Computed values

Q: What does PBEsol give for nitrogen replacing carbon (N_C) in rhombohedral C1 Ga1 Ti2 in R3m, no. 160 (1 of 7 replaced)?
A: The electronic density of states near the Fermi level (within about 0.4 eV) is 0.406 states/eV per atom.

Task: estimate the HSE06 result for monoclinic C8 Ta5 Zr3 in C2/m, no. 12.
Answer: electronic density of states near the Fermi level (within about 0.4 eV) 0.224 states/eV per atom

Q: What does r2SCAN give for a neutral Al-on-Zr antisite (site 2 of 5) in ScZr12Al3 in P4/mmm (32-atom cell)?
A: The electronic density of states near the Fermi level (within about 0.4 eV) is 0.946 states/eV per atom.

Task: estimate the rev-vdW-DF2 result for a neutral yttrium vacancy (V_Y) (next to 1 As, 2 P and 3 Se) in monoclinic As1 P1 Se2 Y4 in P2/m, no. 10 (32-atom simulation cell).
Answer: electronic density of states near the Fermi level (within about 0.4 eV) 0.277 states/eV per atom

Task: estimate the r2SCAN result for neutral manganese on the arsenic site (Mn_As) in tetragonal As1 Mn1 Rb1 in P4/nmm, no. 129 (24-atom simulation cell) (remark: doubtful: this method may have relaxed the cell to another structure than the given one).
Answer: electronic density of states near the Fermi level (within about 0.4 eV) 0.407 states/eV per atom, spin polarization near EF -3.98 %, cell spin magnetic moment 3.852 μB and largest local spin magnetic moment μ_spin 3.794 μB

Q: What does HSE06 give for arsenic replacing silicon (As_Si) in hexagonal Nb5 Si3 in P63/mcm, no. 193 (1 of 12 replaced)?
A: The electronic density of states near the Fermi level (within about 0.4 eV) is 0.412 states/eV per atom.

Q: What does PBEsol give for nitrogen replacing sulfur (N_S) (3-fold site) in rhombohedral Mg1 S8 Ti4 in R-3m, no. 166 (1 of 32 replaced)?
A: The electronic density of states near the Fermi level (within about 0.4 eV) is 0.401 states/eV per atom.

Q: What does HSE06 give for a neutral Ne interstitial in IrZnIn2 in P63/mmc (32-atom cell)?
A: The electronic density of states near the Fermi level (within about 0.4 eV) is 0.178 states/eV per atom.

Q: What does r²SCAN-L give for ZrFeNi4 in F-43m?
A: The electronic density of states near the Fermi level (within about 0.4 eV) is 1.067 states/eV per atom, the spin polarization near EF is -60.47 % and the largest local spin magnetic moment μ_spin is 2.908 μB.

Task: estimate the r2SCAN result for Ca3FeO4 in Pm-3m (remark: doubtful: the run may have ended in a false, metastable or unconverged electronic or spin state).
Answer: electronic density of states near the Fermi level (within about 0.4 eV) 0.397 states/eV per atom and spin polarization near EF -100 %

Task: estimate the r²SCAN+rVV10 result for zirconium replacing titanium (Zr_Ti) in tetragonal Nb1 Si2 Ti2 in P4/mbm, no. 127 (1 of 12 replaced).
Answer: electronic density of states near the Fermi level (within about 0.4 eV) 0.481 states/eV per atom

Q: What does r2SCAN give for sulfur replacing phosphorus (S_P) in trigonal ordered Ba0.5Sr0.5PdP in P-3m1, no. 164 (1 of 8 replaced) (remark: doubtful)?
A: The electronic density of states near the Fermi level (within about 0.4 eV) is 0.474 states/eV per atom.

Q: What does HISS give for Mg substituting for Cu in L12 AuCu3 in Pm-3m (8.33% Mg)?
A: The electronic density of states near the Fermi level (within about 0.4 eV) is 0.214 states/eV per atom.

Q: What does mBEEF give for Sn substituting for Al in Pt3Al in Pm-3m (1 in 8)?
A: The electronic density of states near the Fermi level (within about 0.4 eV) is 0.531 states/eV per atom.

Q: What does HSE06 give for rhombohedral Ir2 Sr1 Zn1 in R-3m, no. 166?
A: The electronic density of states near the Fermi level (within about 0.4 eV) is 0.491 states/eV per atom.

Q: What does r2SCAN give for titanium replacing tantalum (Ti_Ta) in orthorhombic Ir1 Si1 Ta1 in Pnma, no. 62 (1 of 8 replaced)?
A: The electronic density of states near the Fermi level (within about 0.4 eV) is 0.333 states/eV per atom.